Q: What does PET-OMAD-S (machine-learned potential) give for orthorhombic MoSe₈WZr₂ (Pmm2) (remark: doubtful: it includes the strain energy of another functional's geometry)?
A: The energy of mixing ΔE_mix (reference states: WMo₃Se₈ and WZr₃Se₈, both in space group Pmm2) is 44.49 meV/atom.